Q: What does PET-OMat-S (machine-learned potential) give for MoNb3O6 (space group R3)?
A: The elastic stiffness constant C11 is 195.8 GPa, the elastic stiffness constant C12 is 220.7 GPa, the elastic stiffness constant C13 is 201.7 GPa, the elastic stiffness constant C33 is 292.9 GPa, the elastic stiffness constant C44 is 125.8 GPa and the highest zone-center phonon frequency of the computed cell is 570.8 cm-1.